AgAuI2Cl2 (C2/c) was studied in r2SCAN+D4, where its closest approach in energy of the top valence band to the next lower band around the VBM equals 0.10 eV, its lowest hole effective mass in any crystal direction equals 1.39 m_0, its largest principal effective mass of holes equals 9.47 m_0, its energy separation between the highest and second-highest valence bands at the VBM k-point equals 0.40 eV and its mean in-plane effective mass of electrons me* equals 1.81 m_0.